DFT results

With HSE06, we obtain for MgPtO3 [Cmcm] a calculated min. direct gap of 3.61 eV, a calculated Eg^SOC of 3.36 eV and a calculated minimum vertical band gap in the presence of SOC of 3.65 eV.
With HSE06, we obtain for PbCl₆F₂ [P1̄] a calculated min. direct gap of 2.34 eV, a calculated Eg^SOC of 1.91 eV and a calculated minimum vertical band gap in the presence of SOC of 2.37 eV.
With GW (G0W0@r²SCAN), we obtain for DyTlS₂ [R3̄m] (remark: 4f levels left out) a calculated min. direct gap of 3.88 eV, a quasi-particle pole strength at the valence band top of 0.78, a Z factor at the conduction band edge of 0.81, a calculated Eg^SOC of 2.44 eV and a calculated minimum vertical band gap in the presence of SOC of 3.81 eV.
With HSE06, we obtain for La2CuSbS6 [P21/c] a calculated min. direct gap of 0.73 eV, a calculated Eg^SOC of 0.36 eV and a calculated minimum vertical band gap in the presence of SOC of 0.73 eV.
Calculations on K3NaPd2F9 [P-3m1] with HSE06 yield a calculated min. direct gap of 1.32 eV.
With HSE06, we obtain for Sr2YSnO6 [P21/c] a calculated min. direct gap of 0.20 eV.
With HSE06, we obtain for PuMgI₆ [P3̄1m] a calculated min. direct gap of 1.12 eV.
Calculations on Al₂CoLa₃O₉ [P3̄m1] with r²SCAN+U yield a calculated min. direct gap of 3.04 eV.